Computed values

Y3AsS2 (10-10) surface (P-3m1, no. 164), 13.6 Å film by HSE -> work function 3.4 eV
Sc5RuPd4 (110) surface (P4/mmm, no. 123), 9.1 Å film by BEEF-vdW -> work function 3.9 eV
Ta2CN (11-20) surface (P-6m2, no. 187), 5.9 Å film by r²SCAN -> work function 4.5 eV
Ag2PO4 (001) surface (Fddd, no. 70), 14.8 Å film by SOGGA -> work function 6.9 eV
NbPtAu (Cmcm), (001) surface, 4.6 Å film by r²SCAN -> work function 4.8 eV
Nb3V (Fm-3m), (110) surface, 4.5 Å film by HLE17 (remark: doubtful: the run may have ended in a false, metastable or unconverged electronic or spin state) -> work function 4.6 eV
AmOCl (100) surface (P4/nmm, no. 129), 5.9 Å film by r²SCAN (remark: doubtful) -> work function 3.9 eV
ordered Hf0.5Zr0.5Ge (010) surface (Pmc21, no. 26), 10.7 Å film by r²SCAN -> work function 3.8 eV